## antipolar orthorhombic (Pbca) Hf0.5Zr0.5O2 co-doped with 12.5 cat.% Y and 6.25 cat.% W, zero stress, one Hf13Zr13Y4W2O64 special quasirandom structure (SQS)
r2SCAN results
remark: not checked against measurements
calculated bandgap energy (counting any defect levels): 2.80 eV

## ZnO:Li,Al (16.7 and 16.7 cat%, respectively), layered hexagonal structure with the layers fixed flat, zero stress, one Zn32Li8Al8O48 special quasirandom structure (SQS)
HSE06 on r2SCAN+rVV10 geometries results
remark: this method missed its lab check
calculated bandgap energy (counting any defect levels): 2.66 eV

## wurtzite GaN with Sr on 4.17% of the cation sites and Ti on 4.17% of the cation sites, stress-free, one quasi-random Ga44Sr2Ti2N48 cell, uniform polarization reversal through the layered hexagonal structure
HSE06 on r2SCAN+rVV10 geometries results
calculated bandgap energy (at the transition state): 2.62 eV

## antiparallel bilayer of CdI2-type ZnCl2 on HfS2 with AbC AcB stacking, stacking written from the bottom layer up, anion sites capitalized, lattice mismatch fully accommodated by strain
HSE06 on r2SCAN+rVV10 geometries results
remark: not checked against measurements
calculated bandgap energy: 1.95 eV

## a bilayer of PtSSe (S-Pt-Se from the bottom) on PtSe2 in AbC AcB stacking, sites lettered from the bottom, anions in capitals, strained to a common lattice
HSE06 on r2SCAN+rVV10 geometries results
remark: not checked against measurements
calculated bandgap energy: 1.19 eV

## Ti-substituted Pca2₁ Hf0.75Zr0.25O2, 3.12% of cation sites, 0 GPa, one Hf23Zr8TiO64 quasirandom supercell, spatially uniform +P to −P switching, tetragonal pathway
HSE06 on r2SCAN+rVV10 geometries results
calculated bandgap energy (at the transition state): 5.04 eV

## an antiparallel bilayer of CdI2-type ZnBr2 on SnSe2 in AbC AcB stacking, sites lettered from the bottom, anions in capitals, strained to a common lattice
rev-vdW-DF2 results
remark: not checked against measurements
calculated bandgap energy: 0.68 eV

## perovskite SrZrO3 with 2 Er for Zr and 1 O vacancy in 8 formula units, lowest arrangement found, stress-free, space group Pm
DD-PBE0 on r2SCAN+rVV10 geometries results
remark: not checked against measurements; 4f levels left out
calculated bandgap energy: 4.78 eV

## polar o-phase Hf0.5Zr0.5O2 (Pca2_1) doped with La on 6.25% of cation sites, with 1.56% of the O sites vacant for charge compensation and a further 1.56% vacant uncompensated, 0 GPa, one Hf15Zr15La2O62 quasirandom supercell, spatially uniform +P to −P switching, tetragonal pathway
HSE06 on r2SCAN+rVV10 geometries results
remark: an electronic state is unsure
calculated bandgap energy (at the transition state): 1.25 eV

## wurtzite AlN with Y on 33.3% of the cation sites, (0001) film at -1% biaxial strain, one quasi-random Al32Y16N48 cell, uniform polarization reversal through the layered hexagonal structure
HSE06 on r2SCAN+rVV10 geometries results
calculated bandgap energy (at the transition state): 2.98 eV

## polar Pca2₁ Hf0.25Zr0.75O2 containing Gd on 6.25% of cation sites together with compensating O-site vacancies on 1.56% of O sites, 0 GPa, one Zr23Hf7Gd2O63 quasirandom supercell, spatially uniform +P to −P switching, tetragonal pathway
HSE06 on r2SCAN+rVV10 geometries results
remark: 4f levels left out
calculated bandgap energy (at the transition state): 5.18 eV

## vacancy-compensated HfO2:La (space group Pca21, 12.5 at.% La on a cation basis, 3.12% of O sites empty, dopants filling neighboring cation planes ⊥ c in turn), Hf28La4O62 supercell, zero stress
HSE06 on r2SCAN+rVV10 geometries results
remark: not checked against measurements; the polar phase is strongly distorted
calculated bandgap energy (counting any defect levels): 5.34 eV

## rocksalt AlN co-doped with 2.08% Ti on the cation sublattice and 2.08% C on the anion sublattice, zero stress, one Al47TiCN47 special quasirandom structure (SQS)
LDA results
remark: the same calculation in HSE06 missed its lab check
calculated bandgap energy (counting any defect levels): 2.17 eV

## cubic zinc-blende Zn0.67Mg0.33O with Si substituted on 4.17% of the cation sites and 4.17% of the cation sites left vacant for charge compensation, zero stress, one Zn28Mg16Si2O48 special quasirandom structure (SQS)
HSE06 on r2SCAN+rVV10 geometries results
remark: this method missed its lab check
calculated bandgap energy (counting any defect levels): 2.80 eV

## aluminum and hydrogen co-doped monoclinic ZrO2 (P21/c) with cation-site and anion-site dopant fractions of 6.25% and 3.12% respectively, zero stress, one Zr30Al2O62H2 special quasirandom structure (SQS)
HSE06 results
remark: not checked against measurements
calculated bandgap energy (counting any defect levels): 4.99 eV

## wurtzite Al0.67Sc0.33N with C on 2.08% of the anion sites and O on 2.08% of the anion sites, stress-free, one quasi-random Al32Sc16CN46O cell, lowest unconstrained path found for polarization reversal in 48 formula units
HSE06 on r2SCAN+rVV10 geometries results
calculated bandgap energy (at the transition state): 3.68 eV